First-principles data

1. exchange reaction PtF₆(g) + TiCl₄(g) → PtClF₅(g) + TiCl₃F(g): ωB97X-D3(BJ) internuclear separation of the reacting Pt–F bond in the first reactant 1.82 Å, Mayer bond index for the Pt-F bond that reacts in the first reactant 0.93, Hirshfeld charge of Pt in the first reactant 1.05 e, Ti–Cl interatomic distance for the bond undergoing reaction in the second reactant 2.16 Å, Mayer bond order of the reacting Ti-Cl bond in the second reactant 1.20, net atomic charge of Ti in the second reactant from Hirshfeld analysis 0.42 e